Simulation summary

crystal, space group, system, theory, remark, result
FePtNi6, P4/mmm, "+1.5% uniaxial strain along [001], other dimensions held", GGA-PBE, -, calculated energy gap 0.00 eV
Zn4HgTe5, Imm2, on the lattice of Cd4HgTe5, GGA-PBE, doubtful: the gap is so narrow that the bands may be crossed or inverted, calculated E_g^dir 0.049 eV
NbMo, Cmmm, +0.75% shear strain between [010] and [100], GGA-PBE, -, density of states within about 0.2 eV of the Fermi energy 0.638 states/eV per atom; mean Fermi velocity ⟨v_F⟩ 7.515 10⁵ m/s; strain energy 0.142 meV atom⁻¹; τ 0.370 GPa
TiHfCN, Cm, "+1.5% uniaxial strain along [010], other dimensions held", PET-OMAD-S (machine-learned potential), -, strain energy 3.425 meV atom⁻¹; tension-positive uniaxial stress 6.707 GPa